First-principles data

According to DFT-r2SCAN, a S-for-O substitution in La2 O4 Sr1 in Fd3̄m, #227 (1 in 16) has a calculated largest Eg near the Fermi energy of 3.844 eV and a calculated energy gap between occupied and unoccupied states of 3.844 eV.

According to DFT-PBEsol, Cu substituting for Ag in AuAgC4N4 in P2/c (1 in 4) has a calculated largest Eg near the Fermi energy of 1.943 eV and a calculated energy gap between occupied and unoccupied states of 1.943 eV.

According to SCAN0, a neutral Ti-site vacancy (site 1 of 3) in O8 Si1 Ti3 in Pm, #6 (24-atom cell) (remark: doubtful) has a calculated largest Eg near the Fermi energy of 2.479 eV and a calculated energy gap between occupied and unoccupied states of 2.479 eV.

At the DD-PBE0 level, F6 Mn2 Sn1 in P3̄1m, #162 shows a calculated largest Eg near the Fermi energy of 5.375 eV, a calculated energy gap between occupied and unoccupied states of 5.375 eV and a max. atomic spin moment ms of 4.659 Bohr magnetons.

According to optB88-vdW, an Ir-for-Ga substitution in indium gallium zinc oxide in R3m, #160 (1 in 4) has a calculated largest Eg near the Fermi energy of 0.649 eV and a calculated energy gap between occupied and unoccupied states of 0.000 eV. Experimentally, undoped InGaZnO4 (R-3m) has a band gap of 3.5 eV (single crystal).

According to DFT-HSE06, Ag2 Br6 Na1 Sb1 in R3, #146 has a calculated largest Eg near the Fermi energy of 3.372 eV and a calculated energy gap between occupied and unoccupied states of 3.372 eV.

At the DFT-r2SCAN level, a neutral Cd-site vacancy (site 1 of 3) in Cd3 S4 Te1 Zn2 in Imm2, #44 (30-atom cell) shows a calculated largest Eg near the Fermi energy of 0.969 eV and a calculated energy gap between occupied and unoccupied states of 0.969 eV.

At the r2SCAN+D4 level, MgLa2O4 in Cmce shows a calculated largest Eg near the Fermi energy of 3.643 eV and a calculated energy gap between occupied and unoccupied states of 3.643 eV.

According to DFT-r2SCAN, a neutral O-site vacancy in B2 Co1 Ga1 O6 in R3̄, #148 (40-atom cell) has a calculated largest Eg near the Fermi energy of 0.745 eV and a calculated energy gap between occupied and unoccupied states of 0.018 eV.

According to DFT-r2SCAN, an As-for-Se substitution (next to 3 Zr) in strontium zirconium selenide in Pnma, #62 (1 in 24) (remark: doubtful) has a calculated largest Eg near the Fermi energy of 0.272 eV.

According to DFT-HSE06, a Mg-for-Ag substitution in Ag1 Ge1 O5 Ta1 in C2/c, #15 (1 in 4) has a calculated largest Eg near the Fermi energy of 3.902 eV and a calculated energy gap between occupied and unoccupied states of 0.000 eV.

At the DFT-PBEsol level, a Fe-for-Zr substitution in polar orthorhombic zirconium(IV) oxide (1 in 8) (remark: doubtful) shows a calculated largest Eg near the Fermi energy of 0.745 eV. Measurements on undoped ZrO2 (phase not stated) find a band gap of 5.6 eV (nominal reported gap).

According to mTASK, Cs2 Te3 in Immm, #71 has a calculated largest Eg near the Fermi energy of 1.445 eV and a calculated energy gap between occupied and unoccupied states of 1.445 eV.

At the MGGAC level, a neutral Y-site vacancy (next to 6 Se) in S1 Se3 Tl2 Y2 in P3m1, #156 (32-atom cell) shows a calculated largest Eg near the Fermi energy of 1.466 eV and a calculated energy gap between occupied and unoccupied states of 0.000 eV.

At the HSEsol level, a 2D form of Pd1 Se4 Sn1 shows a calculated largest Eg near the Fermi energy of 1.186 eV and a calculated energy gap between occupied and unoccupied states of 1.186 eV.

At the DFT-HSE06 level, a neutral P vacancy (4-fold site) in SrP4 in P21/c (30-atom cell) (remark: doubtful) shows a calculated largest Eg near the Fermi energy of 0.474 eV.